Ca2ZnAl2 [Immm] was studied in DFT-r2SCAN, where its imaginary part of the interband dielectric function at 3 eV equals 7.7 and its imaginary part of the interband dielectric function at 5 eV equals 5.1.

monoclinic CsMnFe₂Br₈ [#8] was studied in r2SCAN+U+rVV10 shifted to the HSE06 gap, where its theoretical absorption onset relative to the band gap equals 0.22 eV, its threshold energy for direct absorption of 10 per micrometer equals 2.83 eV, its absorption coefficient at 589 nm from direct transitions equals 0.00 per μm and its maximum theoretical PV efficiency for a 0.5-micrometer-thick absorber (direct absorption only) equals 20.7 %.

La4Mg3Ir2 [P2/m] was studied in DFT-r2SCAN, where its mean Bader basin volume V_Bader of La equals 27.4 Å³, its mean Bader basin volume V_Bader of Mg equals 25.4 Å³ and its mean Bader basin volume V_Bader of Ir equals 33.4 Å³.

Within r2SCAN+rVV10, monoclinic Ti₄OTe₉I₄ [#15] is found to have an average volume per atom of 31.3 Å³ per atom.

trigonal BaLaAgCl₆ [#163] was studied in r2SCAN+rVV10, where its m* of holes parallel to the (001) plane equals 21 m_0 and its mh* (∥ c) equals 17 m_0.

Within DFT-r2SCAN, orthorhombic SmPd₂Ge [#62] is found to have a NN Pd–Ge separation of 2.53 Å and a NN Sm–Pd separation of 3.04 Å.

Within DFT-r2SCAN, monoclinic Ba₂RuO₂Se₂ [#12] is found to have an EFG Vzz (Ba) of 4.23 ×10²¹ V/m², a barium electric field gradient (EFG) asymmetry parameter of 0.80, an unsigned quadrupole coupling constant (QCC) of Ba of 24.1 MHz, a highest ν_NQR(Ba) of 13.3 MHz, an EFG Vzz (Ru) of -6.20 ×10²¹ V/m² and a ruthenium electric field gradient (EFG) asymmetry parameter of 0.19.

monoclinic Sr₄CeHfO₈ [#10] was studied in DFT-r2SCAN, where its average Bader charge of Sr equals 1.57 e, its average Bader charge of Ce equals 2.29 e, its average Bader charge of Hf equals 2.67 e and its average Bader charge of O equals -1.41 e.